Crystal  Space group  System  Theory  Remark  Result
stannite HgCu2SiTe4  -  Ga_Cu center, 1/8 substitution  r2SCAN  -  lattice parameter a 6.253 Å; cell parameter along the c axis 11.78 Å; mean dopant–neighbour distance over the 4 closest atoms 2.784 Å; ΔV_atom/V_atom 2.795 %
C15 Laves phase V2Ta  -  Sc_V center, 1/16 substitution  r2SCAN  -  average DOS within approximately ±0.4 eV of the Fermi level 1.306 states/eV per atom
orthorhombic Al6Co5Ru  #65  Ni_Co center (site 3 of 3), 20% Ni-doped  mBEEF  -  average DOS within approximately ±0.4 eV of the Fermi level 0.382 states/eV per atom
(11-20)-oriented trigonal ZnMn2O6 surface  #162  film thickness 9.6 Å  vdW-DF-cx  -  work function Φ 6.38 eV
(100)-oriented monoclinic Zr2Y3CaN6 surface  #12  film thickness 21.3 Å  r2SCAN+rVV10+SOC  -  work function Φ 2.54 eV
tetragonal CuRh9Ti2  #123  neutral H_i center, 48-atom supercell  PBEsol  -  average DOS within approximately ±0.4 eV of the Fermi level 0.914 states/eV per atom
NiSi2  Fm-3m  -  r2SCAN+rVV10+SOC  -  average DOS within approximately ±0.4 eV of the Fermi level 0.282 states/eV per atom
(100)-oriented orthorhombic Cu2Ni3Co surface  #31  film thickness 6.2 Å  EAM (force field)  -  surface energy 1.94 J m⁻²
triclinic Al3Ga4AsSb6  #1  neutral V_Ga center (site 3 of 4), 42-atom supercell  PBEsol  doubtful: the moment doesn't fit the electron count, so bands are partly filled on this k-mesh  calculated highest occupied to lowest unoccupied eigenvalue gap 0.000 eV
ScRuPtSn  I-4m2  (100) surface, 4.3 Å film  optB88-vdW  doubtful: it includes the strain energy of another functional's geometry  surface energy 1.45 J m⁻²
cubic PbAgCs2Cl6  #225  -  r2SCAN  -  Poisson's ratio (Hill) 0.329; polycrystalline longitudinal sound velocity 3.297 km s⁻¹; speed of sound (shear waves, polycrystal) 1.663 km s⁻¹; Debye temperature from elastic wave velocities 177.0 K
(100)-oriented tetragonal VFr2OF5 surface  #107  film thickness 12.7 Å  HISS+SOC  -  electron affinity 3.95 eV